Ba3PtAl10O20 in C2/m, p-type carriers; r2SCAN + spin-orbit coupling; thermopower S with 1e+18 carriers/cm³ at 900 K: 709 uV/K; thermopower S with 1e+19 carriers/cm³ at 900 K: 511 uV/K; thermopower S with 1e+20 carriers/cm³ at 900 K: 311 uV/K; thermopower S with 1e+21 carriers/cm³ at 900 K: 93 uV/K
TaTc in Pm-3m, p-type carriers; r2SCAN + spin-orbit coupling (remark: The undoped crystal's own electrons and holes change the coefficient by 10 μV/K or more up to 10²¹ per cm³ at 300 K, up to 10²¹ at 600 K and up to 10²¹ at 900 K, and the second set's often at heavier doping and lower temperature too. Those values hang on the overlap, and on giving electrons and holes the same relaxation time. HSE06 gives these bands no gap); thermopower S with 1e+18 carriers/cm³ at 900 K: 9 uV/K; thermopower S with 1e+19 carriers/cm³ at 900 K: 9 uV/K; thermopower S with 1e+20 carriers/cm³ at 900 K: 9 uV/K; thermopower S with 1e+21 carriers/cm³ at 900 K: 10 uV/K
LaYZn2As2O2 in P4mm, electrons as charge carriers; HSE06 + spin-orbit coupling; thermopower S with 1e+18 carriers/cm³ at 900 K: -616 uV/K; thermopower S with 1e+19 carriers/cm³ at 900 K: -421 uV/K; thermopower S with 1e+20 carriers/cm³ at 900 K: -246 uV/K; thermopower S with 1e+21 carriers/cm³ at 900 K: -106 uV/K
InF3 in R-3c, electrons as charge carriers; HSE06 + spin-orbit coupling; thermopower S with 1e+18 carriers/cm³ at 900 K: -547 uV/K; thermopower S with 1e+19 carriers/cm³ at 900 K: -350 uV/K; thermopower S with 1e+20 carriers/cm³ at 900 K: -166 uV/K
SrAg2SnSe4 in I222, electrons; r2SCAN + spin-orbit coupling (remark: The undoped crystal's own electrons and holes change the coefficient by 10 μV/K or more up to 10¹⁹ per cm³ at 600 K and up to 10¹⁹ at 900 K, and the second set's often at heavier doping and lower temperature too. Those values hang on the gap, and on giving electrons and holes the same relaxation time. r2SCAN usually makes a gap too narrow. HSE06 gives these bands a gap of 0.62 eV); thermopower S with 1e+18 carriers/cm³ at 900 K: -7 uV/K; thermopower S with 1e+19 carriers/cm³ at 900 K: -122 uV/K; thermopower S with 1e+20 carriers/cm³ at 900 K: -166 uV/K; thermopower S with 1e+21 carriers/cm³ at 900 K: -96 uV/K
LiSrB3S6 in Cc, p-type carriers; r2SCAN + spin-orbit coupling; thermopower S with 1e+18 carriers/cm³ at 900 K: 750 uV/K; thermopower S with 1e+19 carriers/cm³ at 900 K: 552 uV/K; thermopower S with 1e+20 carriers/cm³ at 900 K: 353 uV/K; thermopower S with 1e+21 carriers/cm³ at 900 K: 155 uV/K
AgCuCdSiTe4 in I-4, p-type carriers; r2SCAN + spin-orbit coupling (remark: The undoped crystal's own electrons and holes change the coefficient by 10 μV/K or more up to 10¹⁸ per cm³ at 600 K and up to 10¹⁹ at 900 K, and the second set's often at heavier doping and lower temperature too. Those values, of which some even have their sign reversed, hang on the gap, and on giving electrons and holes the same relaxation time. r2SCAN usually makes a gap too narrow. HSE06 gives these bands a gap of 0.96 eV); thermopower S with 1e+18 carriers/cm³ at 900 K: -45 uV/K; thermopower S with 1e+19 carriers/cm³ at 900 K: 371 uV/K; thermopower S with 1e+20 carriers/cm³ at 900 K: 238 uV/K; thermopower S with 1e+21 carriers/cm³ at 900 K: 108 uV/K
BaMg4Si3 in P4/mmm, electrons; HSE06 + spin-orbit coupling; thermopower S with 1e+18 carriers/cm³ at 900 K: 44 uV/K; thermopower S with 1e+19 carriers/cm³ at 900 K: 42 uV/K; thermopower S with 1e+20 carriers/cm³ at 900 K: 23 uV/K; thermopower S with 1e+21 carriers/cm³ at 900 K: -53 uV/K